DFT results

LDA predicts that Cs$_2$PbBr$_2$ClI (space group I4mm, no. 107) (remark: doubtful: it includes the strain energy of another functional's geometry) has a Cs$_2$PbBr$_3$I–Cs$_2$PbCl$_3$I mixing energy (I4mm endmembers as reference) of 16.07 meV atom⁻¹. PET-OMAD-S (machine-learned potential) gives Cs$_2$PbBrCl$_2$I (space group Imm2, no. 44) (remark: doubtful: the cell and its end members may not have kept one structure) a Cs$_2$PbBr$_3$I–Cs$_2$PbCl$_3$I mixing energy (I4mm endmembers as reference) of 7.144 meV atom⁻¹.